Within harmonic transition-state theory on r²SCAN+rVV10//rev-vdW-DF2, CH3C(CH2)NH(a) → CH2C(CH2)NH(a) + H(a) on HfN(100)-Hf/N (remark: the same calculation in rev-vdW-DF2 missed its lab check on barriers) is found to have a log10 of the forward rate constant in s⁻¹ at 200 °C of 1.7, a log10 of the forward rate constant in s⁻¹ at 300 °C of 3.5, a log10 of the forward rate constant in s⁻¹ at 400 °C of 4.8 and a base-10 logarithm of the per-site reverse rate constant in s⁻¹ at 300 °C and unit coverages of -0.5. A metal with a share of the trapped electrons at an O vacancy holding one H (charge -1; with two electrons trapped on metals) in a-Ga-Zn-O (cation ratio Ga:Zn = 1:2) was studied in LAK on r²SCAN geometries (remark: such values missed their lab check; a learned potential made the glass; some sites may ionize in a larger cell; some sites include a lasting rearrangement of the glass; most sites are probably less stable than at charge +1), where its site-averaged magnitude of the ⁶⁷Zn NMR quadrupolar coupling C_Q (25 such Zn sites) equals 25.3 MHz, its ⁶⁷Zn C_Q magnitude (min of 25 Zn sites) equals 12.4 MHz, its highest absolute value of C_Q(⁶⁷Zn) across 25 Zn-occupied sites equals 44.7 MHz, its site-to-site variation in the absolute ⁶⁷Zn quadrupole coupling constant C_Q (1σ, 25 zinc sites) equals 8.9 MHz, its magnitude of the ⁶⁷Zn quadrupole coupling constant C_Q (e²qQ/h), mean of 3 sites bonded to 2 O equals 42.2 MHz and its magnitude of the ⁶⁷Zn quadrupole coupling constant C_Q (e²qQ/h), mean of 21 sites bonded to 3 O equals 22.8 MHz. Within PBE0-D3(BJ) on r²SCAN+rVV10 geometries, the reaction Al-N + NH3 → Al-NH2 + H-N of one molecule with one Al-N bond in glassy Al3O3N (at one 1.92 Å bond picked as typical, with the attacked Al bonded to 2 O and 2 N, and the leaving N to 4 Al at angles of 100°, 101° and 113° to the bond) (remark: the same calculation in r2SCAN+rVV10 missed its lab check on reaction energies; a learned potential made the glass; other bonds change too; the search is unsure in glasses with a metal; includes a lasting rearrangement of the glass) is found to have an energy of reaction from the separated gas molecule and glass, negative when energetically favored of 1.48 eV. The reaction O-H* + ReF6 → O-ReF5* + HF (first ligand exchange) on α-cristobalite SiO2(101) surface with a single-silanol density of 4.9 nm⁻² (1.63 nm² cell) was studied in r²SCAN+rVV10, where its Re-O bond length of the newly formed bond in the product equals 1.78 Å.